crystal  space group  theory  remark  E$_f$ [eV atom⁻¹]
Cu$_3$GeN  No. 221  HSE06 hybrid DFT  -  0.50
MgCd$_5$S$_6$  No. 12  SevenNet-0 (machine-learned potential)  -  -0.65
LaC  No. 139  DFT (PBEsol)  -  0.32
ZrHf$_3$CN$_3$  No. 107  TPSS  doubtful: it includes the strain energy of another functional's geometry  -1.71
Co$_2$NbZr$_2$  No. 71  MACE-MPA-0 (machine-learned potential)  -  -0.25
NiRhSr  No. 74  SCAN  doubtful: it includes the strain energy of another functional's geometry  -0.14
Sc$_2$GeS$_4$  No. 166  r2SCAN+D3(BJ)  -  -0.97
VCu$_2$AgSe$_4$  No. 111  PET-OMAD-S (machine-learned potential)  -  -0.41
In$_3$Co$_5$  No. 229  WC  doubtful: it includes the strain energy of another functional's geometry  0.19
Au$_2$KP$_2$  No. 139  rVV10  -  -0.17
Re$_2$Fe$_2$TiSc  No. 44  DFT-LDA  doubtful: it includes the strain energy of another functional's geometry  -0.20
AuPt$_2$Hf  No. 139  r2SCAN meta-GGA  -  -0.92
NiRhSc$_2$  No. 123  RPA@r2SCAN  -  -0.75
Bi$_2$Sr$_3$O$_8$  No. 166  DFT-LDA  -  -2.04
Tl$_2$CaSiSe$_4$  No. 121  r2SCAN+rVV10  -  -0.94
ordered TiTa$_{0.5}$Nb$_{1.5}$  No. 156  HSE06 hybrid DFT  doubtful: it includes the strain energy of another functional's geometry  0.04
Hg$_4$CdSe$_2$STe$_2$  No. 8  DFT (PBEsol)  -  -0.22
Y$_2$Ge$_2$O$_7$  No. 12  r2SCAN meta-GGA  -  -2.84
CrNi4  I4/m  TM  doubtful: it includes the strain energy of another functional's geometry  0.02
InPdCa$_2$  No. 123  r2SCAN-L  -  -0.57
Ru$_5$Ti  No. 65  BEEF-vdW  -  -0.11
AgAlBaGe$_2$  No. 119  r2SCAN meta-GGA  -  -0.38
Co$_3$GeAl$_2$  No. 123  DFT (PBEsol)  -  -0.46
Hg$_2$CdMgTe$_4$  No. 156  PET-OMAD-S+D3(BJ) (machine-learned potential)  -  -0.27
ZnC$_2$N$_2$S$_2$  No. 12  BEEF-vdW  -  -0.01
Pb$_2$Hg$_3$Se$_5$  No. 160  SevenNet-0 (machine-learned potential)  -  -0.30
K4LiI5  R-3m  MACE-MPA-0 (machine-learned potential)  -  -1.54
FeV$_3$  No. 223  DFT (PBEsol)  -  -0.21
ordered Ni$_4$Sn$_{0.5}$Ge$_{0.5}$  No. 12  HSE06 hybrid DFT  -  0.11
BiKS$_2$  No. 160  DFT (PBEsol)  -  -0.82
HfCuScS$_4$  No. 74  GAM  doubtful: it includes the strain energy of another functional's geometry  -1.07
Na2AcBiSe4 (sodium actinium bismuth selenide)  No. 10  HSE06 hybrid DFT  -  -1.35